DFT results

crystal	functional	remark	upper-bound log10 k(p→∞) at 200 °C, with k in s⁻¹	upper-bound log10 k(p→∞) at 300 °C, with k in s⁻¹	upper-bound log10 k(p→∞) at 400 °C, with k in s⁻¹
gas-phase reaction TiCp(OMe)3 → Ti(OMe)3 + Cp	a collision-limit estimate on PBE0-D3(BJ)	not checked against measurements	-9.2	-3.7	0.1
gas-phase reaction LuEt3 → LuEt2 + Et	a collision-limit estimate on CCSD(T)//PBE0-D3(BJ)	not checked against measurements	-9.4	-4.2	-0.5